Formula	Space group	System	Theory	Remark	Result
SiO2 (amorphous, OH surface density 4.1/nm²)	-	etch step (*O)3SiF + COF2(g) → (*O)2SiF2 + *OCOF (COF2 breaking the Si-O back bond), at the Si atom initially bonded to one F (1.58 Å) and three O (1.60, 1.61, 1.63 Å), 1.63 Å bond cleaved, 1.45 nm² surface cell	r2SCAN+rVV10	one patch of a glass that a learned potential made; one site of one small amorphous model; the reference surface relaxed to a lower form; the surface is metastable, as it has a lower form	change in zero-point energy from the adsorbed reactant to the transition state -0.02 eV; zero-point energy correction to the TS energy with respect to the isolated reactants 0.00 eV; ZPE correction to the reactant adsorption energy 0.02 eV; zero-point energy correction to the reaction energy relative to the separated reactants 0.02 eV
hexagonal NTa	P-6m2	Ag interstitial defect	PBEsol on r2SCAN geometries	not checked against measurements; a lower, disordered structure isn't counted; it pushes an atom of N off its site	solution energy of Ag relative to bulk Ag 14.14 eV
polar orthorhombic (Pca21) ZrO2 with Sc on 6.25% of the cation sites and compensating vacancies on 1.56% of the O sites	-	(001) film at +1% biaxial strain, one quasi-random Zr30Sc2O63 cell	r2SCAN+rVV10	-	effective coordination number (ECN) of Sc 6.1; mean bond length at Sc sites 2.145 Å; effective coordination number (ECN) of Zr 6.6; mean bond length at Zr sites 2.149 Å; effective coordination number (ECN) of O 3.4; mean bond length at O sites 2.148 Å
cubic Cu	Fm-3m	adsorbed atomic F on the (100) surface, F adsorbed in the middle of the terrace on unreconstructed vicinal (9 -1 1), binding to 2 terrace Cu, 11.4 Å wide terraces, one F every 7.6 Å along the [011] step direction	r2SCAN+rVV10 on rescaled PBEsol geometries	not checked against measurements	relative energy ΔE with respect to the most favorable terrace site 0.05 eV
trigonal Hg7Rb2	P-3m1	r²SCAN geometry	HSE06	-	Sharvin conductance per unit area through the (0001) plane 0.269 ×10¹⁵ S/m²; Sharvin conductance per unit area through the (10-10) plane 0.278 ×10¹⁵ S/m²; Sharvin conductance per unit area through the (11-20) plane 0.283 ×10¹⁵ S/m²; Sharvin conductance per unit area through the (10-11) plane 0.288 ×10¹⁵ S/m²
tetragonal O4SnZn2	P4122	Cu replacing Zn, Wyckoff 4a site, 6-fold coordinated by O, mean neighbour distance 2.13 Å	DD-RSH-CAM	this charge state isn't settled	distance between Cu and its nearest neighbor O in the +1 charge state 1.96 Å; off-centre displacement of the Cu atom at charge +1 0.09 Å; distance between Cu and its nearest neighbor O in the 0 charge state 2.02 Å; off-centre displacement of the Cu atom at charge 0 0.05 Å
gas-phase dissociative electron attachment e⁻ + GaCl2(StBu) → GaCl2⁻ + StBu	-	-	B2GP-PLYP-D3(BJ)//ωB97X-D3(BJ)	not checked against measurements	thermodynamic threshold energy at 0 K 0.36 eV
aqueous conversion of [Ba(NH3)(H2O)8]²⁺ (capped square antiprismatic, singlet) to [Ba(NH3)(H2O)6]²⁺ (capped trigonal prismatic, singlet)	-	H₂O(l) used to balance the equation	ωB97M-V/SMD//B3LYP-D4 with no outer waters	not checked against measurements	ΔG°(25 °C) -12.0 kJ mol⁻¹
isolated neutral Li–Mg diatomic system	-	lowest state identified, spin-unrestricted SCF	scalar-relativistic r2SCAN	-	2M_S at R = 0.6 Å 1; 2M_S at R = 0.7 Å 1; 2M_S at R = 0.8 Å 1; 2M_S at R = 0.9 Å 1; 2M_S at R = 1 Å 1; 2M_S at R = 1.1 Å 1
gas-phase reaction BBr3(NH2Me) → BBr3 + MeNH2	-	-	ωB97M(2)//PBE0-D3(BJ)	this method missed its lab check	DH_298 (bond dissociation enthalpy) 141.2 kJ mol⁻¹
interstitial H at the Σ7 (321)[-111] symmetric tilt grain boundary in CsCl-type RuAl	-	one segregated atom for every 1.00 nm² of boundary	GGA-PBEsol	not checked against measurements	ΔW_sep per solute atom (Rice-Wang), as-cleaved solute site, negative for embrittlement -0.62 eV
gaseous [(GaI3)2]⁺	-	doublet, rearranged, cation of: gallium triiodide dimer	ωB97X-D3(BJ)	-	Hirshfeld charge on each Ga atom 0.25 e; lowest net atomic charge on I from Hirshfeld population analysis -0.02 e; highest net charge on an individual iodine atom from Hirshfeld population analysis 0.14 e; Hirshfeld spin population on each Ga atom 0.01; lowest Hirshfeld spin population on a single I atom 0.00; most positive spin population of an individual iodine atom from Hirshfeld analysis 0.48
gas-phase reaction Mg(iBu)2 → Mg(iBu) + iBu	-	-	a collision-limit estimate on r2SCAN-D4//PBE0-D3(BJ)	not checked against measurements	upper bound on log10(k∞/s⁻¹) at 200 °C -4.1; upper bound on log10(k∞/s⁻¹) at 300 °C 0.1; upper bound on log10(k∞/s⁻¹) at 400 °C 3.2
hexagonal GaN	P63mc	wurtzite, uniaxial compression along [10-10], all other stress components relaxed	r²SCAN	-	transverse strain along [-12-10] at 0.8% compressive strain 0.3 %; transverse strain along [-12-10] at 2% compressive strain 0.7 %; transverse strain along [-12-10] at 4% compressive strain 1.5 %; transverse strain along [-12-10] at 6% compressive strain 2.4 %; transverse strain along [-12-10] at 8% compressive strain 3.4 %; transverse strain along [-12-10] at 10% compressive strain 4.5 %
gas-phase dissociative electron attachment e⁻ + Nb(NEt2) → Nb + NEt2⁻	-	-	B2GP-PLYP-D3(BJ)//ωB97X-D3(BJ)	not checked against measurements	thermodynamic threshold energy at 0 K 2.89 eV
non-crystalline In–Ga–Zn oxide with [In]:[Ga]:[Zn] = 1:3:2	-	O atom (bonded to 2 Ga and 2 Zn; 3.81 Å from the defect) at an O vacancy (charge 0; the missing O was bonded to 2 In, 1 Ga and 1 Zn; nearest metals In at 1.8 Å, In at 1.9 Å, Ga at 2.2 Å, Zn at 2.5 Å and Ga at 3.6 Å)	r²SCAN	not checked against measurements; a learned potential made the glass; with the core hole its sign may differ	initial-state O 1s binding energy relative to the average for oxygen in the defect-free film 0.51 eV; change in the atom's initial-state O 1s binding energy on introducing the defect 0.23 eV